DFT results

When the (100) surface of bismuthinite (Bi2S3) (Pnma) is calculated with r2SCAN+rVV10, the ionization potential (IP) is 5.8 eV.
When Zr$_{2}$PtSi$_{2}$ (C2/m) is calculated with DFT (r2SCAN), the average volume per atom is 17 Å³/atom.